Computed values

Task: estimate the HSE06 result for Ga on Al's site in α-Al2O3 in R-3c (charge +1, spin 1/2, about C1 symmetry, nucleus: O with 3 Al at 1.85 to 2.03 Å, with the most spin).
Answer: principal ¹⁷O hyperfine value (smallest in size) 45.6 MHz, principal ¹⁷O hyperfine value (middle in size) 45.9 MHz, principal ¹⁷O hyperfine value (largest in size) -238 MHz and core-polarization part of the isotropic ¹⁷O hyperfine coupling 79.6 MHz

Task: estimate the HSE06 result for interstitial Ni in monoclinic HfO2 in P21/c (charge +3, spin 1/2, about C1 symmetry, nucleus: O with 4 Hf at 2.15 to 2.27 Å, 2.62 Å from the atom with the most spin).
Answer: principal ¹⁷O hyperfine value (smallest in size) -6.96 MHz, principal ¹⁷O hyperfine value (middle in size) -7.05 MHz, principal ¹⁷O hyperfine value (largest in size) -33.5 MHz and core-polarization part of the isotropic ¹⁷O hyperfine coupling 7.04 MHz

Q: What does HSE06 give for Ga-site Fe in monoclinic indium gallium zinc oxide in P2/m (Ga and Zn ordered in rows, charge 0, spin 5/2, about Cs symmetry, nucleus: O with 1 Fe at 1.97 Å and 3 In at 2.20 to 2.23 Å, 1.97 Å from the atom with the most spin)?
A: The principal ¹⁷O hyperfine value (smallest in size) is -10.3 MHz, the principal ¹⁷O hyperfine value (middle in size) is -10.5 MHz, the principal ¹⁷O hyperfine value (largest in size) is -17.3 MHz and the core-polarization part of the isotropic ¹⁷O hyperfine coupling is 3.28 MHz.

Task: estimate the HSE06 result for an interstitial F atom adjacent to O-site F in quartz (silicon dioxide) in P3$_2$21 (charge -1, spin 1/2, about C1 symmetry, nucleus: O with 2 Si at 1.61 to 1.65 Å, 1.65 Å from the atom with the most spin) (remark: this charge is never the stable one).
Answer: principal ¹⁷O hyperfine value (smallest in size) -51.8 MHz, principal ¹⁷O hyperfine value (middle in size) -52.2 MHz, principal ¹⁷O hyperfine value (largest in size) -64.4 MHz and core-polarization part of the isotropic ¹⁷O hyperfine coupling 1.96 MHz

Q: What does HSE06 give for Cu on Zr's site in monoclinic ZrO2 in P21/c (charge +2, spin 3/2, about C1 symmetry, nucleus: O with 2 Zr at 2.08 to 2.11 Å and 1 O at 2.28 Å, 2.73 Å from the atom with the most spin) (remark: a lower, rearranged state exists; the ground state is unsure)?
A: The principal ¹⁷O hyperfine value (smallest in size) is 21.5 MHz, the principal ¹⁷O hyperfine value (middle in size) is 22.1 MHz, the principal ¹⁷O hyperfine value (largest in size) is -91.0 MHz and the core-polarization part of the isotropic ¹⁷O hyperfine coupling is 32.7 MHz.

Q: What does HSE06 give for Co on Ga's site in β-Ga2O3 in C2/m (charge +1, spin 1/2, on the Ga site with 6 O at a mean 2.00 Å, about Cs symmetry, nucleus: O with 1 Co at 1.90 Å and 3 Ga at 1.90 to 2.13 Å, 1.9 Å from the atom with the most spin)?
A: The principal ¹⁷O hyperfine value (smallest in size) is -2.99 MHz, the principal ¹⁷O hyperfine value (middle in size) is -10.5 MHz, the principal ¹⁷O hyperfine value (largest in size) is 16.8 MHz and the core-polarization part of the isotropic ¹⁷O hyperfine coupling is -5.15 MHz.

Q: What does HSE06 give for a La vacancy in hexagonal lanthanum(III) oxide in P$\bar{3}$m1 (charge -2, spin 1/2, about Cs symmetry, nucleus: O with 4 La at 2.36 to 2.55 Å and 1 O at 2.41 Å, part of the defect, 2.41 Å from the atom with the most spin) (remark: this charge is never the stable one; the state is in doubt)?
A: The principal ¹⁷O hyperfine value (smallest in size) is 4.70 MHz, the principal ¹⁷O hyperfine value (middle in size) is 5.24 MHz, the principal ¹⁷O hyperfine value (largest in size) is -134 MHz and the core-polarization part of the isotropic ¹⁷O hyperfine coupling is 40.4 MHz.